Formula; Symmetry; System; Theory; Result
tetragonal lutetium tantalate; P4̄m2, no. 115; -; LAK; hole mass (harmonic mean over directions) 1.481 m_e
tetragonal La₂YAlO₆; P4/mmm, no. 123; at 5 gigapascals; DFT-PBE; "lattice constant a 4.098 Å; lattice constant c 7.875 Å; density 6.148 g/cm³; mean distance to the nearest neighbour 2.106 Å; mean distance from the Y site to its 6 nearest neighbours 2.090 Å"